rev-vdW-DF2 gives CF3C(O)2CHC(O)CF(O)O adsorbed on Cu(111) a shortest O–Cu bond length between adsorbate and surface of 1.95 Å, a shortest C–Cu bond length between adsorbate and surface of 2.16 Å, a maximum O–C bond distance in the adsorbate of 1.43 Å, a length of the longest C-C bond within the adsorbed species of 1.60 Å and a maximum C–F bond distance in the adsorbate of 1.39 Å.

HSE06 gives an O vacancy with added N near the interface of amorphous HfO2 on amorphous In2O3 (2.4 Å into the amorphous In2O3 from interface 1) (remark: one site in one model; shallow levels aren't counted; includes a wider rearrangement of the stack) an equilibrium charge state for EF = E_VBM of a-In2O3 of 4 e and a q at EF = E_CBM of amorphous In2O3 of 2 e.